r2SCAN+rVV10 run on In4Al2B2Sb5As3 [Imm2] (remark: doubtful: it includes the strain energy of another functional's geometry) finished: ΔEf = 0.1 eV/atom
WC run on chalcopyrite CuBSe2 [I-42d], gallium substituting for copper, 1-in-8 replacement finished: net spin magnetization integrated over the cell = 0.000 μ_B, highest spin moment of any atom = 0.000 μ_B
r²SCAN run on monoclinic Cs2CaSe2 [C2/c], neutral calcium vacancy, 30 atoms per supercell, pure elements as reference (remark: doubtful: it includes the strain energy of another functional's geometry) finished: E_form = 6.1 eV
HSE run on L21 YCu2In, (1 1 0) surface plane, 4.6 Å thin film finished: computed bandgap = 0.0 eV
GGA-PBEsol run on Fe3Ga2 [R-3m] finished: electronic density of states near the Fermi level (within about 0.2 eV) = 0.624 states/eV per atom, spin polarization around the Fermi energy = -33.18 %, Hill shear modulus = 60.27 GPa, E_Hill = 161.1 GPa, C11 = 301.6 GPa, C12 = 116.2 GPa
HSE run on RbNa4I5 [C2/m], (010) surface, 6.9 Å film finished: mean nearest-neighbour distance = 3.214 Å, film thickness (nucleus to nucleus) = 5.426 Å, shortest interatomic distance = 3.086 Å
PBEsol+SOC run on V4Al5 [I4/mmm] finished: electronic density of states near the Fermi level (within about 0.4 eV) = 0.720 states/eV per atom
HSE run on Mg2Ga10B3N3P12 [Cm], far pair (remark: doubtful) finished: net spin magnetization integrated over the cell = 0.000 μ_B